First-principles data

Ge$_3$Si$_3$N$_8$ (C2) by DFT-PBEsol => d$_{min}$(Ge–first shell) 1.833 Å, maximum distance from Ge to its first-shell neighbors 1.863 Å
Ba$_2$PbGeF$_{12}$ (C2/m) by DFT-PBEsol => d$_{min}$(Ge–first shell) 1.813 Å, maximum distance from Ge to its first-shell neighbors 1.829 Å
Zn$_2$GeSiN$_4$ (Pc) by DFT-PBEsol => d$_{min}$(Ge–first shell) 1.848 Å, maximum distance from Ge to its first-shell neighbors 1.867 Å
monoclinic GeBiSbTe4 (C2/m) by DFT-r2SCAN => d$_{min}$(Ge–first shell) 2.943 Å, maximum distance from Ge to its first-shell neighbors 2.995 Å
Sn$_2$Ge$_2$S$_4$TeSe$_3$, 2D sheet, under an in-plane biaxial strain of +1.6% by DFT-PBEsol (remark: doubtful: the k-mesh, or the interpolation on it, may be too coarse) => d$_{min}$(Ge–first shell) 2.475 Å
Pd$_2$Ni$_2$GeSi$_3$ (Pm) by DFT-PBEsol => d$_{min}$(Ge–first shell) 2.330 Å, maximum distance from Ge to its first-shell neighbors 2.528 Å
Ge$_5$Se$_4$Te (C2/m), at a pressure of 1.5 GPa by DFT-r2SCAN (remark: doubtful) => d$_{min}$(Ge–first shell) 2.712 Å, maximum distance from Ge to its first-shell neighbors 2.911 Å
Ge$_4$SSe$_2$Te (Pm) by rev-vdW-DF2 => d$_{min}$(Ge–first shell) 2.434 Å, maximum distance from Ge to its first-shell neighbors 2.799 Å
GeSi$_2$O$_6$ (C2) by DFT-PBE => d$_{min}$(Ge–first shell) 1.754 Å, maximum distance from Ge to its first-shell neighbors 1.756 Å
Ge$_3$SiO$_8$ (P2) by DFT-r2SCAN => d$_{min}$(Ge–first shell) 1.850 Å, maximum distance from Ge to its first-shell neighbors 1.961 Å
CoNi$_3$Ge$_2$Si$_2$ (Pm) by DFT-PBE => d$_{min}$(Ge–first shell) 2.326 Å, maximum distance from Ge to its first-shell neighbors 2.715 Å
GeSiCSn (Cm) by DFT-PBE => d$_{min}$(Ge–first shell) 2.324 Å, maximum distance from Ge to its first-shell neighbors 2.703 Å
Ge5SiN8 (Pm) by DFT-PBE => d$_{min}$(Ge–first shell) 1.836 Å, maximum distance from Ge to its first-shell neighbors 1.888 Å
PtNiGe$_2$ (P2$_1$/m) by DFT-PBE => d$_{min}$(Ge–first shell) 2.358 Å, maximum distance from Ge to its first-shell neighbors 2.866 Å
GeCSi6 (Pm) by DFT-PBE => d$_{min}$(Ge–first shell) 2.078 Å, maximum distance from Ge to its first-shell neighbors 2.078 Å
Rb$_2$GeS$_3$ (C2/m) by DFT-PBEsol => d$_{min}$(Ge–first shell) 2.171 Å, maximum distance from Ge to its first-shell neighbors 2.303 Å
MgGeN$_2$ (P3m1), +1.6% strain along the [0001] axis, no transverse cell relaxation by DFT-PBE (remark: doubtful) => d$_{min}$(Ge–first shell) 1.792 Å, maximum distance from Ge to its first-shell neighbors 1.792 Å
Ge$_3$Si (C2/m) by DFT-PBEsol => d$_{min}$(Ge–first shell) 2.409 Å, maximum distance from Ge to its first-shell neighbors 2.466 Å
PdNi3GeSi3 (Pm) by DFT-r2SCAN => d$_{min}$(Ge–first shell) 2.400 Å, maximum distance from Ge to its first-shell neighbors 2.698 Å
GeSi5 (Pm) by DFT-PBEsol => d$_{min}$(Ge–first shell) 2.386 Å, maximum distance from Ge to its first-shell neighbors 2.394 Å
Ge$_2$SiN$_4$ (Cc) by DFT-PBEsol => d$_{min}$(Ge–first shell) 1.822 Å, maximum distance from Ge to its first-shell neighbors 1.875 Å
GeSiN$_2$O (Cm) by DFT-PBE => d$_{min}$(Ge–first shell) 1.790 Å, maximum distance from Ge to its first-shell neighbors 1.861 Å
SnGe$_3$ (Cm) by DFT-PBEsol => d$_{min}$(Ge–first shell) 2.445 Å, maximum distance from Ge to its first-shell neighbors 2.654 Å
CoPdNi2Ge4 (Pm) by DFT-PBEsol => d$_{min}$(Ge–first shell) 2.277 Å, maximum distance from Ge to its first-shell neighbors 2.767 Å
SnGe$_3$Si$_2$N$_8$ (Pm) by DFT-PBE => d$_{min}$(Ge–first shell) 1.848 Å, maximum distance from Ge to its first-shell neighbors 1.889 Å
SnGe$_3$Te$_4$ (Cm) by DFT-PBEsol => d$_{min}$(Ge–first shell) 2.830 Å, maximum distance from Ge to its first-shell neighbors 3.140 Å
Ni$_8$Ge$_5$Si$_3$ (Pm) by DFT-PBE => d$_{min}$(Ge–first shell) 2.346 Å, maximum distance from Ge to its first-shell neighbors 2.822 Å
Ge$_4$OS$_3$ (Pm) by rev-vdW-DF2 => d$_{min}$(Ge–first shell) 1.962 Å, maximum distance from Ge to its first-shell neighbors 2.535 Å
Sn3PbGe4Si4 (Cm) by DFT-r2SCAN => d$_{min}$(Ge–first shell) 2.385 Å, maximum distance from Ge to its first-shell neighbors 2.662 Å
Sn2Si3C4Ge (Cm), +3% biaxial strain in the (001) plane, other dimensions held by DFT-r2SCAN (remark: doubtful: the k-mesh, or the interpolation on it, may be too coarse) => d$_{min}$(Ge–first shell) 2.289 Å, maximum distance from Ge to its first-shell neighbors 2.392 Å
PdPt$_3$Ge$_4$ (Pm) by DFT-PBE => d$_{min}$(Ge–first shell) 2.507 Å, maximum distance from Ge to its first-shell neighbors 2.697 Å
Ge$_3$Si$_{13}$ (Cm) by DFT-PBE => d$_{min}$(Ge–first shell) 2.413 Å, maximum distance from Ge to its first-shell neighbors 2.479 Å